| Compound | Symmetry | Theory | Remark | Result |
|---|---|---|---|---|
| ordered Mg0.5Zn0.5Cl2 | C2/m | PBE+D3(BJ) | - | lowest optical phonon frequency at Γ (imaginary shown as negative) 92.79 1/cm |
| ordered GaAs0.2Sb0.8 | Imm2 | MACE-MPA-0 (machine-learned potential) | - | lowest optical phonon frequency at Γ (imaginary shown as negative) 45.95 1/cm |
| ordered PdGe0.5Si0.5 | Pmn21 | PET-OMAD-S (machine-learned potential) | - | lowest optical phonon frequency at Γ (imaginary shown as negative) 94.84 1/cm |
| Pb6S5Se | C2/m | GGA-PBE | - | lowest optical phonon frequency at Γ (imaginary shown as negative) 37.01 1/cm |
| FeCoNi | I4mm | SevenNet-0 (machine-learned potential) | doubtful: it relaxed to a cell whose proportions differ from the given one's by over 8% | lowest optical phonon frequency at Γ (imaginary shown as negative) 128.5 1/cm |
| ordered W0.75Mo0.25Si2 | Immm | PET-MAD-S 1.6 (machine-learned potential) | - | lowest optical phonon frequency at Γ (imaginary shown as negative) 167.5 1/cm |
| In4AlP2As3 | C2 | PET-OMAD-S (machine-learned potential) | - | lowest optical phonon frequency at Γ (imaginary shown as negative) 61.60 1/cm |
| CoNiB | Fmmm | GGA-PBEsol | - | lowest optical phonon frequency at Γ (imaginary shown as negative) 147.1 1/cm |
| ScGeBiTe4 | R3m | rev-vdW-DF2 | - | lowest optical phonon frequency at Γ (imaginary shown as negative) 31.95 1/cm |
| RbTiPBr2 | P-6m2 | PET-OMat-S (machine-learned potential) | - | lowest optical phonon frequency at Γ (imaginary shown as negative) 65.77 1/cm |
| Hf2Ta3C5 | I4/mmm | MACE-MPA-0 (machine-learned potential) | - | lowest optical phonon frequency at Γ (imaginary shown as negative) 94.92 1/cm |
| nickel diarsenide (NiAs2) | C2/c | GGA-PBEsol | - | lowest optical phonon frequency at Γ (imaginary shown as negative) 39.51 1/cm |
| MnFeGe2 | P21 | PET-OMat-S (machine-learned potential) | - | lowest optical phonon frequency at Γ (imaginary shown as negative) 118.0 1/cm |
| CoAuZn2 | P4/mmm | GGA-PBE | - | lowest optical phonon frequency at Γ (imaginary shown as negative) 101.6 1/cm |
| Zn4S3Te | P3m1 | GGA-PBEsol | - | lowest optical phonon frequency at Γ (imaginary shown as negative) 42.89 1/cm |
| BiSbSe3 | R3m | rev-vdW-DF2 | - | lowest optical phonon frequency at Γ (imaginary shown as negative) 47.36 1/cm |
| In4Ga2TeSe5 | Cm | PET-OMat-S+D3(BJ) (machine-learned potential) | - | lowest optical phonon frequency at Γ (imaginary shown as negative) 31.90 1/cm |
| BaAl2P2 | P63/mmc | GGA-PBE | - | lowest optical phonon frequency at Γ (imaginary shown as negative) 43.39 1/cm |
| TaSiC2 | R3m | GGA-PBEsol | - | lowest optical phonon frequency at Γ (imaginary shown as negative) 137.0 1/cm |
| Li2ScInO4 | I-4m2 | GGA-PBEsol | - | lowest optical phonon frequency at Γ (imaginary shown as negative) 129.5 1/cm; ε∞ (isotropic average) 4.308; directionally averaged long-wavelength refractive index 2.075; birefringence Δn (ne − no) -0.007 |
| WTiSi2 | P-6m2 | PET-OMAD-S (machine-learned potential) | - | lowest optical phonon frequency at Γ (imaginary shown as negative) 163.6 1/cm |
| GaAl4P5 | I-4m2 | GGA-PBE | - | lowest optical phonon frequency at Γ (imaginary shown as negative) 87.22 1/cm; ε∞ (isotropic average) 8.609; directionally averaged long-wavelength refractive index 2.934 |
| VCoSi | F-43m | PET-OMat-S (machine-learned potential) | - | lowest optical phonon frequency at Γ (imaginary shown as negative) 296.1 1/cm |
| ScTaPd2Sn2 | R3m | MACE-MPA-0 (machine-learned potential) | - | lowest optical phonon frequency at Γ (imaginary shown as negative) 67.58 1/cm |